Calculated properties

compound, system, theory, shortest nonbonded Si···H distance between adsorbate Si and surface H [angstrom], largest-magnitude change in Si-Si bond length on adsorption (signed) [angstrom], largest adsorption-induced change in Si-H bond length [angstrom]
"Si2H6 at the CH3-terminated Si(111) surface, one CH3 per topmost Si", "intact molecule, surface coverage 0.87 nm^-2", r²SCAN+rVV10, 3.06, 0.014, 0.001